{"formula": "amorphous In-Ga-Zn-O (In:Ga:Zn = 5:1:6)", "case": "O atom (bonded to 1 In, 1 Ga and 1 Zn; to 2 In, 1 Ga and 1 Zn without the defect; 2.68 Å from the defect) at an O vacancy (charge +2; the missing O was bonded to 2 In and 1 Ga; nearest metals In at 2.2 Å, Ga at 2.5 Å, Zn at 3.2 Å, Zn at 3.3 Å and In at 3.3 Å)", "xc": "LAK on r²SCAN geometries", "remark": "such values missed their lab check; a learned potential made the glass; includes a lasting rearrangement of the glass", "quadrupole coupling C_Q of ¹⁷O [MHz]": 4.20}
{"formula": "amorphous In-Ga-Zn oxide (In:Ga:Zn = 2:1:1)", "case": "O atom (bonded to 3 In and 1 Zn at 2.07 to 2.35 Å), defect-free, quenched sample 5", "xc": "r²SCAN", "remark": "such values missed their lab check; a learned potential made the glass", "quadrupole coupling C_Q of ¹⁷O [MHz]": -2.80, "field-gradient asymmetry η": 0.34}
{"formula": "InGaZnO4 with an amorphous structure", "case": "O atom (bonded to 1 Ga and 2 Zn at 1.81 to 2.00 Å), undefected host, quenched structure no. 7", "xc": "r²SCAN with semicore states", "remark": "such values missed their lab check; a learned potential made the glass", "quadrupole coupling C_Q of ¹⁷O [MHz]": 4.28}
{"formula": "amorphous In-Ga-Zn-O (In:Ga:Zn = 10:1:1)", "case": "O atom (bonded to 2 In and 1 Zn; 3.02 Å from the defect) at an O vacancy holding two H (charge 0; as two H on metals; the missing O was bonded to 3 In; nearest metals In at 1.7 Å, In at 2.3 Å, In at 2.3 Å, In at 3.1 Å and In at 3.6 Å)", "xc": "r²SCAN", "remark": "such values missed their lab check; a learned potential made the glass", "quadrupole coupling C_Q of ¹⁷O [MHz]": 4.62, "field-gradient asymmetry η": 0.67}
{"formula": "a-In-Zn-O (cation ratio In:Zn = 1:3)", "case": "O atom (bonded to 4 Zn; 3.21 Å from the defect) at interstitial H (charge +1; as a hydroxyl; nearest metals Zn at 2.1 Å, Zn at 2.4 Å, In at 2.6 Å, In at 2.7 Å and Zn at 2.7 Å)", "xc": "HSE06 on r²SCAN geometries", "remark": "such values missed their lab check; a learned potential made the glass; includes a lasting rearrangement of the glass", "quadrupole coupling C_Q of ¹⁷O [MHz]": 4.24}
{"formula": "a-In-Ga-O (cation ratio In:Ga = 1:1)", "case": "O atom (bonded to 3 In and 1 Ga; 3.12 Å from the defect) at interstitial H (charge -1; as a hydroxyl; nearest metals In at 2.4 Å, In at 2.5 Å, Ga at 2.8 Å, In at 2.9 Å and In at 3.0 Å)", "xc": "HSE06 on r²SCAN geometries", "remark": "such values missed their lab check; a learned potential made the glass; it may ionize in a larger cell; metals trap two of the electrons, and in HSE06 such forms are almost never as stable as charge +1; includes a lasting rearrangement of the glass", "quadrupole coupling C_Q of ¹⁷O [MHz]": 2.44}
{"formula": "amorphous In-Ga-Zn oxide (In:Ga:Zn = 2:2:1)", "case": "O atom (bonded to 3 Ga at 1.89 to 1.94 Å), defect-free, quenched sample 4", "xc": "r²SCAN", "remark": "such values missed their lab check; a learned potential made the glass", "quadrupole coupling C_Q of ¹⁷O [MHz]": 5.48, "field-gradient asymmetry η": 0.19}
{"formula": "amorphous In-Ga-Zn oxide (In:Ga:Zn = 1:1:2)", "case": "O atom (bonded to 1 Ga and 2 Zn; 3.24 Å from the defect) at an O vacancy holding one H (charge +1; as H on metal; the missing O was bonded to 2 In and 2 Zn; nearest metals Zn at 1.9 Å, In at 2.1 Å, In at 2.5 Å, Zn at 3.0 Å and Ga at 3.4 Å)", "xc": "HSE06 on r²SCAN geometries", "remark": "such values missed their lab check; a learned potential made the glass", "quadrupole coupling C_Q of ¹⁷O [MHz]": 3.62}
{"formula": "amorphous In-Ga-Zn-O (In:Ga:Zn = 4:2:3)", "case": "O atom (bonded to 3 In and 1 Zn; 3.32 Å from the defect) at an O vacancy (charge +2; the missing O was bonded to 2 In, 1 Ga and 1 Zn; nearest metals Zn at 2.0 Å, In at 2.2 Å, Ga at 2.3 Å, In at 2.6 Å and Zn at 3.1 Å)", "xc": "r²SCAN", "remark": "such values missed their lab check; a learned potential made the glass", "quadrupole coupling C_Q of ¹⁷O [MHz]": 3.64, "field-gradient asymmetry η": 0.87}
{"formula": "amorphous In-Ga-Zn-O (In:Ga:Zn = 1:1:4)", "case": "O atom (bonded to 1 In and 4 Zn; to 1 In and 3 Zn without the defect; 3.52 Å from the defect) at an O vacancy (charge +2; the missing O was bonded to 2 In, 1 Ga and 1 Zn; nearest metals In at 1.9 Å, Zn at 2.0 Å, Ga at 2.4 Å, In at 2.6 Å and Zn at 3.2 Å)", "xc": "LAK on r²SCAN geometries", "remark": "such values missed their lab check; a learned potential made the glass", "quadrupole coupling C_Q of ¹⁷O [MHz]": -2.36}
{"formula": "amorphous In-Ga-Zn-O (In:Ga:Zn = 1:3:2)", "case": "O atom (bonded to 2 Ga and 1 Zn at 1.83 to 2.21 Å), undefected host, quenched structure no. 2", "xc": "r²SCAN with semicore states", "remark": "such values missed their lab check; a learned potential made the glass", "quadrupole coupling C_Q of ¹⁷O [MHz]": 4.46}
{"formula": "amorphous In-Ga-Zn-O (In:Ga:Zn = 4:1:1)", "case": "O atom (bonded to 3 In at 2.05 to 2.11 Å), undefected host, quenched structure no. 3", "xc": "r²SCAN", "remark": "such values missed their lab check; a learned potential made the glass", "quadrupole coupling C_Q of ¹⁷O [MHz]": 4.67, "field-gradient asymmetry η": 0.62}
{"formula": "a-In-Zn-O (cation ratio In:Zn = 1:1)", "case": "O atom (bonded to 4 In at 2.14 to 2.24 Å), undefected host, quenched structure no. 2", "xc": "HSE06 on r²SCAN geometries", "remark": "such values missed their lab check; a learned potential made the glass", "quadrupole coupling C_Q of ¹⁷O [MHz]": -2.18}
{"formula": "amorphous In-Ga-Zn oxide (In:Ga:Zn = 2:1:2)", "case": "O atom (bonded to 2 Ga and 1 Zn; to 1 In and 2 Ga without the defect; 3.17 Å from the defect) at an O vacancy holding two H (charge 0; as two H on metals; the missing O was bonded to 2 In and 2 Zn; nearest metals In at 2.2 Å, In at 2.2 Å, Zn at 2.6 Å, Zn at 3.1 Å and In at 3.7 Å)", "xc": "r²SCAN", "remark": "such values missed their lab check; a learned potential made the glass", "quadrupole coupling C_Q of ¹⁷O [MHz]": 4.30, "field-gradient asymmetry η": 0.27}
{"formula": "amorphous In-Ga-Zn-O (In:Ga:Zn = 3:1:2)", "case": "O atom (bonded to 2 In, 1 Ga and 1 Zn; 3.50 Å from the defect) at interstitial H (charge -1; as a hydroxyl; nearest metals Zn at 2.3 Å, Ga at 2.4 Å, Zn at 2.7 Å, In at 2.8 Å and Ga at 2.8 Å)", "xc": "HSE06 on r²SCAN geometries", "remark": "such values missed their lab check; a learned potential made the glass; it may ionize in a larger cell; metals trap two of the electrons, and in HSE06 such forms are almost never as stable as charge +1; includes a lasting rearrangement of the glass", "quadrupole coupling C_Q of ¹⁷O [MHz]": -2.01}
{"formula": "amorphous In2O3", "case": "O atom (bonded to 4 In; 3.88 Å from the defect) (the higher in coupling of 2 such) at interstitial H (charge -1; as a hydroxyl; nearest metals In at 2.6 Å, In at 2.7 Å, In at 2.8 Å, In at 2.9 Å and In at 3.0 Å)", "xc": "LAK on r²SCAN geometries", "remark": "such values missed their lab check; a learned potential made the glass; metals trap two of the electrons, and in HSE06 such forms are almost never as stable as charge +1; includes a lasting rearrangement of the glass", "quadrupole coupling C_Q of ¹⁷O [MHz]": -1.86}